Compound; Symmetry; Functional; Remark; Mixing enthalpy with respect to Fm-3m Cs2AgInCl6 and Fm-3m K2AgInCl6 [meV per atom]
CsKAgInCl6; F-43m; DFT (LDA); doubtful: the cell and its end members may not have kept one structure; 0.833